DFT results

Task: estimate the MACE-MPA-0 (machine-learned potential) result for Y2Ge2O7 (space group C2/m).
Answer: bulk modulus 120 GPa

Q: What does DFT (r2SCAN) give for Ta₄Re₂MoIr intermetallic (space group Pmmm)?
A: The bulk modulus is 281 GPa.

Q: What does DFT (PBEsol) give for In₃Ga₄P₂As₅ (space group Cm)?
A: The bulk modulus is 66 GPa.

Task: estimate the DFT (PBEsol) result for PdSeI₂ (space group P1̄).
Answer: bulk modulus 20 GPa

Q: What does DFT (PBEsol) give for Ca3Mg4 (space group P63/m)?
A: The bulk modulus is 25 GPa.

Task: estimate the DFT (r2SCAN) result for Sr₅CaHfO₈ (strontium calcium hafnium oxide) (space group Immm).
Answer: bulk modulus 96 GPa

Q: What does PET-MAD-S 1.6 (machine-learned potential) give for AgCuIn₂Bi₂ intermetallic (space group F222)?
A: The bulk modulus is 59 GPa.

Q: What does DFT (PBEsol) give for LaScGa₂ intermetallic (space group Fm3̄m)?
A: The bulk modulus is 70 GPa.

Q: What does HISS give for Zn₂SiGeP₃Sb (space group P1)?
A: The bulk modulus is 83 GPa.

Q: What does MACE-MPA-0 (machine-learned potential) give for PtAuGa₂ intermetallic (space group P3̄m1)?
A: The bulk modulus is 92 GPa.

Task: estimate the DFT (PBEsol) result for CdHg2Zn2Te5 (space group I-4m2).
Answer: bulk modulus 45 GPa

Task: estimate the DFT (r2SCAN) result for Pd₂Au₂Zn intermetallic (space group Fmmm).
Answer: bulk modulus 160 GPa